Computed values

Q: What does r²SCAN+rVV10 give for the band of the free S-H stretch of weakly hydrogen-bonded SH2 bonded to Zn (one mode per cell) at the reacting site after the step S-H* + HfCl4 → S-HfCl3* + HCl on zinc-blende ZnS(110), with one H2S for each top Zn, a third of them split into SH and H (1.2 nm² cell) (remark: the product may have lower forms)?
A: The mean length of the bonds involved in the stretch is 1.345 angstrom and the longitudinal Cartesian force constant between the bonded atoms is 24.8 eV/Å².

Task: estimate the r²SCAN+rVV10 result for the band of the Al-O stretch of OH bonded to two Al (one mode per cell) at the reacting site after the step O-H* + O-SiMe2(NMe2)* → (O)2SiMe2* + HNMe2 (earlier: SiMe2(NMe2)2 binds at O-H and loses NMe2 as HNMe2) on (0001)-oriented α-Al2O3 with a hydroxylated surface (15.3 bridging OH sites/nm²) (simulation cell of 1.4 nm²) (remark: the product may have lower forms).
Answer: mean length of the bonds involved in the stretch 1.814 angstrom and longitudinal Cartesian force constant between the bonded atoms 11.2 eV/Å²

Q: What does rev-vdW-DF2 give for the band of the antisymmetric Mo-C stretch of C bonded to three Mo, O and W (the 3rd highest in wavenumber of 3 such; one mode per cell) at the reacting site after the step W(CO)6 → W(CO)5* + CO* on adsorbate-free Mo(110) (simulation cell of 1.1 nm²) (remark: the product may have lower forms)?
A: The mean length of the bonds involved in the stretch is 2.215 angstrom.

Q: What does r²SCAN+rVV10 give for the band of the P-H stretch of PH2 bonded to Ge (2 modes per cell) at the reacting site after the step PH3(g) → PH2* + H* (at two bonded surface atoms (bare Ge and bare Ge)) on Si(110) surface with all other sites capped by H (simulation cell of 1.3 nm²) (remark: the product may have lower forms)?
A: The mean length of the bonds involved in the stretch is 1.419 angstrom and the longitudinal Cartesian force constant between the bonded atoms is 20.0 eV/Å².

Task: estimate the r²SCAN+rVV10 result for the band of the Hf-O stretch of OH bonded to Hf (one mode per cell) at the reacting site before the step O-H* + Si2Cl6 → O-Si(SiCl3)Cl2* + HCl (SiCl3 = trichlorosilyl) on hydroxylated monoclinic HfO2(-111), with 2.3 terminal OH and 2.3 bridging OH per nm² (1.3 nm² cell).
Answer: mean length of the bonds involved in the stretch 2.037 angstrom and longitudinal Cartesian force constant between the bonded atoms 12.6 eV/Å²

Q: What does r²SCAN+rVV10 give for the band of the C-H stretch of CH3 bonded to N (the 6th highest in wavenumber of 6 such; one mode per cell) at the reacting site after the step Hf(NMe2)4 → Hf(NMe2)3* + NMe2* on clean AlN(10-10) slab (simulation cell of 0.9 nm²) (remark: the product may have lower forms)?
A: The mean length of the bonds involved in the stretch is 1.139 angstrom and the longitudinal Cartesian force constant between the bonded atoms is 17.9 eV/Å².

Task: estimate the r²SCAN+rVV10 result for the band of the antisymmetric Ru-C stretch of C bonded to O and Ru (mixed with the torsion of OH bonded to Si; one mode per cell) at the reacting site after the step Ru(chd)(CO)3 → Ru(chd)(CO)2* + CO (chd = 1,3-cyclohexadiene) on α-cristobalite SiO2(101) with 4.9 single silanols per nm² (1.6 nm² cell) (remark: the product may have lower forms).
Answer: mean length of the bonds involved in the stretch 1.864 angstrom, longitudinal Cartesian force constant between the bonded atoms 12.4 eV/Å² and contrib. of named motion to band 42 %

Q: What does rev-vdW-DF2 give for the band of the symmetric C-H stretch of CH3 bonded to Si (3 modes per cell) at the reacting site before the step SiMe3* → SiMe2* + Me* (earlier: SiMe3(NMe2) dissociates at its bond to NMe2) on adsorbate-free Ir(111) (simulation cell of 1.0 nm²)?
A: The mean length of the bonds involved in the stretch is 1.105 angstrom.

Q: What does PBEsol give for the band of the symmetric C-H stretch of CH3 bonded to N (6 modes per cell) at the reacting site after the step S-H* + Hf(NMe2)4 → S-Hf(NMe2)3* + HNMe2 on SH/H-terminated Ge(100)-(2×1) (one of each per dimer, all SH on the same side of the dimer row) (simulation cell of 1.3 nm²) (remark: the product may have lower forms)?
A: The mean length of the bonds involved in the stretch is 1.111 angstrom.

Task: estimate the r²SCAN+rVV10 result for the band of the Si-N stretch of NH2 bonded to Si (mixed with the motion of the slab's own bonds; the higher in wavenumber of 2 such; 2 modes per cell) at the reacting site after the step Ru(chd)(CO)3 → Ru(chd)(CO)2* + CO (chd = 1,3-cyclohexadiene) on β-Si3N4(0001) covered with NH2 (6.0 nm⁻²) and NH (6.0 nm⁻²) (simulation cell of 1.5 nm²) (remark: the product may have lower forms).
Answer: mean length of the bonds involved in the stretch 1.712 angstrom, longitudinal Cartesian force constant between the bonded atoms 21.9 eV/Å² and contrib. of named motion to band 69 %

Q: What does PBEsol give for the band of the antisymmetric N-C stretch of CH3 bonded to N (mixed with the rock of CH3 bonded to N; one mode per cell) at the reacting site before the step NMe2* + H* → HNMe2 (earlier: HNMe2 dissociates at a bond to H) on bare Ru(0001) (1.0 nm² cell)?
A: The mean length of the bonds involved in the stretch is 1.457 angstrom.

Task: estimate the PBEsol result for the band of the Rh-F stretch of F bonded to Mo and Rh (mixed with the skeletal bend at Mo bonded to five F and three Rh; 2 modes per cell) at the reacting site after the step MoF6 → MoF5* + F* on adsorbate-free Rh(111) (simulation cell of 1.0 nm²) (remark: the product may have lower forms).
Answer: mean length of the bonds involved in the stretch 2.199 angstrom